[DD-r²SCAN] monoclinic HfO2, (Si_Hf + Si_Hf) complex, total magnetic moment 0 μB for q = 0 and 1 μB for q = -1 (remark: one charge is never the lowest (negative U); one vibration describes it poorly; other motions may carry the capture; the host also self-traps holes; from an extrapolated curve; such barriers missed their lab check, and real ones can be far lower): Marcus capture barrier (hole capture at charge -1) = 0.58 eV